- a free-standing (110) film of 6 cation layers cut from rutile (P42/mnm) GeO2, bare: r²SCAN+rVV10 (remark: not checked against measurements) separation of cation layers 1 and 2 (layer 1 outermost, mean of the two faces) 3.139 Å, separation of cation layers 2 and 3 (layer 1 outermost, mean of the two faces) 3.124 Å, separation of cation layers 3 and 4 (layer 1 outermost, mean of the two faces) 3.109 Å
- a free-standing (112) film of 7 cation layers cut from tetragonal (P42/nmc) ZrO2, indexed on a 3.6 × 3.6 × 5.2 Å cell, bare: r²SCAN+rVV10 (remark: not checked against measurements) separation of cation layers 1 and 2 (layer 1 outermost, mean of the two faces) 1.519 Å, separation of cation layers 2 and 3 (layer 1 outermost, mean of the two faces) 1.978 Å, separation of cation layers 3 and 4 (layer 1 outermost, mean of the two faces) 1.791 Å
- vacuum-separated Hf0.5Zr0.5O2 (001) slab containing 6 cation planes and constructed from the non-centrosymmetric orthorhombic structure (space group Pca2_1), polar axis c, Hf and Zr in alternate planes, with 1 × (O replaced by N on the positive face and O replaced by F on the negative face) per 26 Å² cell: r²SCAN+rVV10 (remark: not checked against measurements) vertical distance from cation layer 1 to cation layer 2, counted from the surface with positive bound charge 2.205 Å, vertical distance from cation layer 2 to cation layer 3, counted from the surface with positive bound charge 2.569 Å, vertical distance from cation layer 3 to cation layer 4, counted from the surface with positive bound charge 2.509 Å, vertical distance from cation layer 4 to cation layer 5, counted from the surface with positive bound charge 2.543 Å, vertical distance from cation layer 5 to cation layer 6, counted from the surface with positive bound charge 2.504 Å
- freestanding (110)-oriented film of SnO2 in the α-PbO2 structure (Pbcn, 4 cation layers thick), Miller indices referred to a 4.7 × 5.7 × 5.2 Å cell, clean surface: r²SCAN+rVV10 (remark: not checked against measurements) separation of cation layers 1 and 2 (layer 1 outermost, mean of the two faces) 3.622 Å, separation of cation layers 2 and 3 (layer 1 outermost, mean of the two faces) 3.623 Å
- free-standing (001)-oriented anatase TiO2 film (I41/amd, 6 cation layers thick), double-sided adsorption, 6 HF per side per (2×2) cell of 57 Å²: r²SCAN+rVV10 (remark: not checked against measurements) separation of cation layers 1 and 2 (layer 1 outermost, mean of the two faces) 2.388 Å, separation of cation layers 2 and 3 (layer 1 outermost, mean of the two faces) 2.376 Å, separation of cation layers 3 and 4 (layer 1 outermost, mean of the two faces) 2.383 Å
- free-standing (110) slab of tetragonal (P42/nmc) HfO2 with 6 cation layers, ε∥ = +3% (biaxial), both faces clean, symmetry constraints on, (hkl) in the 3.6 × 3.6 × 5.2 Å setting: r²SCAN+rVV10 (remark: not checked against measurements; keeps its phase only while its symmetry is held) separation of cation layers 1 and 2 (layer 1 outermost, mean of the two faces) 2.542 Å, separation of cation layers 2 and 3 (layer 1 outermost, mean of the two faces) 2.518 Å, separation of cation layers 3 and 4 (layer 1 outermost, mean of the two faces) 2.505 Å
- 6-cation-layer free-standing (10-10) slab of hexagonal wurtzite ZnO (P63mc), double-sided adsorption, 1 H2O per side per (2×1) cell of 34 Å²: r²SCAN+rVV10 (remark: not checked against measurements) separation of cation layers 1 and 2 (layer 1 outermost, mean of the two faces) 2.774 Å, separation of cation layers 2 and 3 (layer 1 outermost, mean of the two faces) 2.793 Å, separation of cation layers 3 and 4 (layer 1 outermost, mean of the two faces) 2.796 Å
- freestanding (100)-oriented film of rocksalt MgO (Fm-3m, 8 cation layers thick), clean film held at +2% biaxial lattice strain: r²SCAN+rVV10 (remark: not checked against measurements) separation of cation layers 1 and 2 (layer 1 outermost, mean of the two faces) 2.047 Å, separation of cation layers 2 and 3 (layer 1 outermost, mean of the two faces) 2.077 Å, separation of cation layers 3 and 4 (layer 1 outermost, mean of the two faces) 2.070 Å, separation of cation layers 4 and 5 (layer 1 outermost, mean of the two faces) 2.072 Å
- 6-cation-layer free-standing (10-10) slab of hexagonal wurtzite GaN (P63mc), double-sided adsorption, 2 H2O per side per (2×1) cell of 33 Å²: r²SCAN+rVV10 (remark: not checked against measurements) separation of cation layers 1 and 2 (layer 1 outermost, mean of the two faces) 2.763 Å, separation of cation layers 2 and 3 (layer 1 outermost, mean of the two faces) 2.756 Å, separation of cation layers 3 and 4 (layer 1 outermost, mean of the two faces) 2.756 Å
- free-standing (01-11) film of 6 cation layers cut from hexagonal (P-3m1) La2O3, orientation referred to a 3.9 Å × 3.9 Å × 6.1 Å cell, 2×1 periodic cell, after adsorption of 3 H2O per 55 Å² on each face: r²SCAN+rVV10 (remark: not checked against measurements) separation of cation layers 1 and 2 (layer 1 outermost, mean of the two faces) 3.012 Å, separation of cation layers 2 and 3 (layer 1 outermost, mean of the two faces) 3.019 Å, separation of cation layers 3 and 4 (layer 1 outermost, mean of the two faces) 2.952 Å
- free-standing α-Al2O3(11-20) slab (corundum, R-3c) with 6 cation layers, Miller indices referred to a 4.8 × 4.8 × 13.0 Å cell, clean surface: r²SCAN+rVV10 (remark: not checked against measurements) separation of cation layers 1 and 2 (layer 1 outermost, mean of the two faces) 2.358 Å, separation of cation layers 2 and 3 (layer 1 outermost, mean of the two faces) 2.381 Å, separation of cation layers 3 and 4 (layer 1 outermost, mean of the two faces) 2.375 Å